Compound, Case, Method, Remark, ⁶⁷Zn NQCC (C_Q) [MHz]
glassy InGaZnO₄, "Zn atom (bonded to 4 O; 2.71 Å from the defect) at an O vacancy (charge 0; the missing O was bonded to 1 Ga and 2 Zn; nearest metals Zn at 1.6 Å, Ga at 1.7 Å, Zn at 1.8 Å, Zn at 2.7 Å and Zn at 3.3 Å)", LAK on r²SCAN geometries, such values missed their lab check; a learned potential made the glass, 11.0